Computed values

Compound; Case; Theory; Remark; Result
Hf₅Te₄(110) [I4/m] contact to MgSe(100) [Fm3̄m]; -; r2SCAN+rVV10 with HSE06 band edges; this method failed a lab check: a barrier's change between two metals on one substrate; "electron Schottky barrier 0.07 eV; hole Schottky barrier 2.46 eV"
MnIr(110) [P4/mmm] contact to CuBr(110) [F4̄3m]; -; r2SCAN+rVV10 with HSE06 band edges; this method failed a lab check: a barrier's change between two metals on one substrate; "electron Schottky barrier 1.33 eV; hole Schottky barrier 0.86 eV"
SrSn₂As₂(0001) [R3̄m] contact to HfO₂(100) [Pca2₁]; -; r2SCAN+rVV10 with HSE06 band edges; this method failed a lab check: a barrier's change between two metals on one substrate; "electron Schottky barrier 1.67 eV; hole Schottky barrier 4.37 eV"
TiGe₂(111) [Fddd] contact to CaMgC₂O₆(213̄4) [R3̄]; -; r2SCAN+rVV10 with HSE06 band edges; this method failed a lab check: a barrier's change between two metals on one substrate; "electron Schottky barrier 3.01 eV; hole Schottky barrier 4.18 eV"
TaIr₃(110) [Pm3̄m] contact to KMgH₃(110) [Pm3̄m]; -; r2SCAN+rVV10 with HSE06 band edges; this method failed a lab check: a barrier's change between two metals on one substrate; "electron Schottky barrier 2.04 eV; hole Schottky barrier 1.58 eV"
GaN with an a-Hf₀.₈Zr₀.₂O₁.₂₂N₀.₅₂ overlayer; -; r2SCAN with hybrid band edges; "a learned potential made the glass; this method failed a lab check: barrier for electrons"; conduction band discontinuity (Hf₀.₈Zr₀.₂O₁.₂₂N₀.₅₂ relative to GaN) 0.976 eV
amorphous Zn0.6Sc0.4O1.2 on SiGe3; -; r2SCAN with hybrid band edges; "a learned potential made the glass; this method failed its lab check"; "conduction band discontinuity (Zn₀.₆Sc₀.₄O₁.₂ relative to SiGe₃) 1.097 eV; valence band discontinuity (barrier for holes) 2.464 eV"
AlN(0001̄) contacted by ScNiGa₂; -; r2SCAN with HSE06 band edges; this method failed its lab check; "electron Schottky barrier 2.61 eV; hole Schottky barrier 3.00 eV"
In₂AsP(001) contacted by Ni₂In; -; r2SCAN with HSE06 band edges; this method failed its lab check; "electron Schottky barrier -0.02 eV; hole Schottky barrier 0.77 eV"
InAlP₂(110) contacted by Mo; -; r2SCAN with HSE06 band edges; "this method failed a lab check: a barrier's change between two contacts on one III–V crystal; this method failed a lab check: a barrier's change between two nitrides or other such compounds on Si or Ge"; "electron Schottky barrier 0.97 eV; hole Schottky barrier 1.26 eV"
I41/amd WB(001) on Fm-3m GeTe(100); -; r2SCAN+rVV10 with HSE06 band edges; this method failed a lab check: a barrier's change between two metals on one substrate; "electron Schottky barrier 0.41 eV; hole Schottky barrier -0.13 eV"
4H-SiC with an a-Hf₀.₆Ga₀.₄O₁.₁N₀.₄₇ overlayer; -; r2SCAN with hybrid band edges; "a learned potential made the glass; this method failed a lab check: barrier for electrons"; conduction band discontinuity (Hf₀.₆Ga₀.₄O₁.₁N₀.₄₇ relative to 4H-SiC) 0.187 eV
Ir(110) [Fm3̄m] contact to RuSi(110) [P2₁3]; -; r2SCAN+rVV10 with HSE06 band edges; this method failed a lab check: a barrier's change between two metals on one substrate; "electron Schottky barrier 0.42 eV; hole Schottky barrier 0.27 eV"
Cmce Ga(111) on Fm-3m GeTe(110); -; r2SCAN+rVV10 with HSE06 band edges; this method failed a lab check: a barrier's change between two metals on one substrate; "electron Schottky barrier 0.29 eV; hole Schottky barrier -0.01 eV"
Zr₂Se(100) [Pnnm] contact to SnO(001) [P4/nmm]; -; r2SCAN+rVV10 with HSE06 band edges; this method failed a lab check: a barrier's change between two metals on one substrate; "electron Schottky barrier -0.20 eV; hole Schottky barrier 0.45 eV"
Cu(110)/monolayer GaTe junction; -; r2SCAN+rVV10 with HSE06 band edges; this method failed a lab check: a barrier's change between two contacts, against spectra; "electron Schottky barrier 0.411 eV; hole Schottky barrier 1.711 eV"
CdTe(110) contacted by Pt₂Si; -; r2SCAN with HSE06 band edges; "this method failed a lab check: a barrier's change between two contacts on one III–V crystal; this method failed a lab check: a barrier's change between two nitrides or other such compounds on Si or Ge"; "electron Schottky barrier 0.08 eV; hole Schottky barrier 1.17 eV"
ThSe(100) [Fm3̄m] contact to Cu₂CdSiTe₄(001) [I4̄2m]; -; r2SCAN+rVV10 with HSE06 band edges; this method failed a lab check: a barrier's change between two metals on one substrate; "electron Schottky barrier 0.14 eV; hole Schottky barrier 1.00 eV"
diamond(001) contacted by Hf; -; r2SCAN with HSE06 band edges; this method failed its lab check; "electron Schottky barrier 3.55 eV; hole Schottky barrier 1.74 eV"
Cu(110) [Fm3̄m] contact to La₂SiO₅(100) [P2₁/c]; -; r2SCAN+rVV10 with HSE06 band edges; this method failed a lab check: a barrier's change between two metals on one substrate; "electron Schottky barrier 2.30 eV; hole Schottky barrier 3.94 eV"
Nb4N5 on BAs(001); -; r2SCAN with HSE06 band edges; this method failed its lab check; "electron Schottky barrier 1.70 eV; hole Schottky barrier 0.06 eV"
oxygen on an interstitial interface site of a PtSi(001) film on Si(001); areal density 0.84 × 10¹⁴ cm⁻²; r2SCAN meta-GGA; "another sort of site lies lower; the Fermi level reaches a band edge; an idealized interface; this method failed its lab check"; "Schottky barrier height for electrons 0.77 eV; SBH for holes 0.01 eV"
LiCl(001) covered by Pt(111); -; r2SCAN+rVV10 with HSE06 band edges; -; electron Schottky barrier 4.76 eV
monolayer InSe on Mg(10-10); -; r2SCAN+rVV10 with HSE06 band edges; this method failed a lab check: a barrier's change between two contacts, against spectra; "electron Schottky barrier 0.039 eV; hole Schottky barrier 2.373 eV"